Task: estimate the r²SCAN result for Nb4TaTi3 (Immm).
Answer: average volume per atom 17.7 Å³/atom

Q: What does r²SCAN give for RbBrO4 (Pnma)?
A: The average volume per atom is 18.1 Å³/atom.

Task: estimate the r²SCAN result for Y3La4CaS8 (R-3m).
Answer: average volume per atom 23.4 Å³/atom

Q: What does r²SCAN give for Rb2Tl2RhO6 (C2/m)?
A: The average volume per atom is 16.9 Å³/atom.